DFT results

With transition-state theory with Eckart tunneling on r2SCAN-D4//ωB97X-D3(BJ), we obtain for H + SiBr₄ → HBr + SiBr₃ (abstraction, gas phase) a common logarithm of the high-pressure limiting rate coefficient in cm³ molecule⁻¹ s⁻¹ at 100 °C of -12.1, a common logarithm of the high-pressure limiting rate coefficient in cm³ molecule⁻¹ s⁻¹ at 200 °C of -11.6, a common logarithm of the high-pressure limiting rate coefficient in cm³ molecule⁻¹ s⁻¹ at 300 °C of -11.3 and a common logarithm of the high-pressure limiting rate coefficient in cm³ molecule⁻¹ s⁻¹ at 400 °C of -11.0.

Calculations on the gas-phase reaction H2O + SiCl(OSiH3)3 → HCl + Si(OH)(OSiH3)3 (second reactant: a molecular model of a chloride; surface modeled: silica) with transition-state theory with Eckart tunneling on r2SCAN-D4//ωB97X-D3(BJ) (remark: not checked against measurements) yield a common logarithm of the high-pressure limiting rate coefficient in cm³ molecule⁻¹ s⁻¹ at 100 °C of -25.0, a common logarithm of the high-pressure limiting rate coefficient in cm³ molecule⁻¹ s⁻¹ at 200 °C of -22.9, a common logarithm of the high-pressure limiting rate coefficient in cm³ molecule⁻¹ s⁻¹ at 300 °C of -21.4 and a common logarithm of the high-pressure limiting rate coefficient in cm³ molecule⁻¹ s⁻¹ at 400 °C of -20.3.

Calculations on the bimolecular gas-phase addition step H₂ + MoOCl₄ → MoH(OH)Cl₄ with transition-state theory with Eckart tunneling on PW6B95-D3(BJ)//ωB97X-D3(BJ) (remark: not checked against measurements; may be far slower at low pressure) yield a common logarithm of the high-pressure limiting rate coefficient in cm³ molecule⁻¹ s⁻¹ at 100 °C of -40.8, a common logarithm of the high-pressure limiting rate coefficient in cm³ molecule⁻¹ s⁻¹ at 200 °C of -35.2, a common logarithm of the high-pressure limiting rate coefficient in cm³ molecule⁻¹ s⁻¹ at 300 °C of -31.2 and a common logarithm of the high-pressure limiting rate coefficient in cm³ molecule⁻¹ s⁻¹ at 400 °C of -28.4.

With transition-state theory with Eckart tunneling on PBE0-D3(BJ)//ωB97X-D3(BJ), we obtain for the gas-phase silylation SiH2Cl2 + SiHCl3 → SiHCl2SiCl3 + H2 (remark: not checked against measurements) a common logarithm of the high-pressure limiting rate coefficient in cm³ molecule⁻¹ s⁻¹ at 100 °C of -48.5, a common logarithm of the high-pressure limiting rate coefficient in cm³ molecule⁻¹ s⁻¹ at 200 °C of -41.3, a common logarithm of the high-pressure limiting rate coefficient in cm³ molecule⁻¹ s⁻¹ at 300 °C of -36.6 and a common logarithm of the high-pressure limiting rate coefficient in cm³ molecule⁻¹ s⁻¹ at 400 °C of -33.2.

Calculations on the gas-phase silylation Rh(CH2CHCHCH2)Cp + SiH4 → Rh(CH2CHCHCH2)(SiH3) + CpH with transition-state theory with Eckart tunneling on r2SCAN-D4//ωB97X-D3(BJ) (remark: not checked against measurements; part of the path wasn't followed, so the barrier may be higher; a far lower saddle may exist; another path may be far faster) yield a common logarithm of the high-pressure limiting rate coefficient in cm³ molecule⁻¹ s⁻¹ at 100 °C of -32.7, a common logarithm of the high-pressure limiting rate coefficient in cm³ molecule⁻¹ s⁻¹ at 200 °C of -27.2, a common logarithm of the high-pressure limiting rate coefficient in cm³ molecule⁻¹ s⁻¹ at 300 °C of -23.6 and a common logarithm of the high-pressure limiting rate coefficient in cm³ molecule⁻¹ s⁻¹ at 400 °C of -21.2.

With transition-state theory with Eckart tunneling on r2SCAN-D4//ωB97X-D3(BJ), we obtain for the gas-phase reaction HfCpCl3 + Si(CH3)(OSiH3)3 → Hf(CH3)CpCl2 + SiCl(OSiH3)3 (second reactant: a molecular model of a methyl; surface modeled: a low-k organosilicate) (remark: not checked against measurements; another of the model's groups binds in the highest saddle, which may lie too low) a common logarithm of the high-pressure limiting rate coefficient in cm³ molecule⁻¹ s⁻¹ at 100 °C of -42.3, a common logarithm of the high-pressure limiting rate coefficient in cm³ molecule⁻¹ s⁻¹ at 200 °C of -37.2, a common logarithm of the high-pressure limiting rate coefficient in cm³ molecule⁻¹ s⁻¹ at 300 °C of -33.8 and a common logarithm of the high-pressure limiting rate coefficient in cm³ molecule⁻¹ s⁻¹ at 400 °C of -31.4.

Calculations on the gas-phase abstraction SiH2Cl2 + NH2 → SiHCl2 + NH3 with transition-state theory with Eckart tunneling on PBE0-D3(BJ)//ωB97X-D3(BJ) yield a common logarithm of the high-pressure limiting rate coefficient in cm³ molecule⁻¹ s⁻¹ at 100 °C of -12.8, a common logarithm of the high-pressure limiting rate coefficient in cm³ molecule⁻¹ s⁻¹ at 200 °C of -12.7, a common logarithm of the high-pressure limiting rate coefficient in cm³ molecule⁻¹ s⁻¹ at 300 °C of -12.7 and a common logarithm of the high-pressure limiting rate coefficient in cm³ molecule⁻¹ s⁻¹ at 400 °C of -12.6.

Calculations on the gas-phase reaction Ru(EtCp)2 + SiH(NH2)3 → RuH(EtCp) + Si(NH2)3(cyclo[C(CH2CH3)CHCHCHCH]) (second reactant: a molecular model of a hydride on nitride; surface modeled: silicon nitride) with transition-state theory with Eckart tunneling on PBE0-D3(BJ)//ωB97X-D3(BJ) (remark: not checked against measurements; in ωB97M-V at 300 °C it's limited by the products' separation, so only an upper bound; another of the model's groups binds in the highest saddle, which may lie too low) yield a common logarithm of the high-pressure limiting rate coefficient in cm³ molecule⁻¹ s⁻¹ at 100 °C of -57.0, a common logarithm of the high-pressure limiting rate coefficient in cm³ molecule⁻¹ s⁻¹ at 200 °C of -46.4, a common logarithm of the high-pressure limiting rate coefficient in cm³ molecule⁻¹ s⁻¹ at 300 °C of -39.5 and a common logarithm of the high-pressure limiting rate coefficient in cm³ molecule⁻¹ s⁻¹ at 400 °C of -34.7.